{"compound": "rocksalt ClRb", "system": "pressure: 0.5 GPa", "method": "PBE+D3(BJ)", "theoretical min. direct gap [eV]": 4.977, "measured": "ClRb (Fm-3m) at ambient pressure: band gap = 8.29 eV"}
{"compound": "CaMg2As2", "space_group": "P-3m1", "system": "at 4 GPa", "method": "DFT (PBEsol)", "static ε_r": 14.4}